First-principles data

Ga3AsSb2 (space group Imm2), (100) surface, 8.6 Å film by PBE -> surface energy 0.46 J/m2
ordered AlP0.25As0.5Sb0.25 (space group Cm), (010) face, film 10.2 angstroms in thickness by LDA (remark: doubtful: it includes the strain energy of another functional's geometry) -> surface energy 0.81 J/m2